DFT results

formula, space group, theory, remark, result
Cs₂KIrH₆, #225, r2SCAN+SOC, -, effective mass of electrons 0.83 m_e
MgSiSb₂, #8, r²SCAN, -, density of electronic states g(E) within roughly 0.2 eV on either side of the Fermi level 0.069 states/eV per atom
B7As2Sb5, R3m, HSE, -, calculated energy gap 1.2 eV
BiSbP₂S₂, #1, LAK, doubtful: it includes the strain energy of another functional's geometry, formation energy referenced to the P1 phases of SbPS and BiPS -15.41 meV atom⁻¹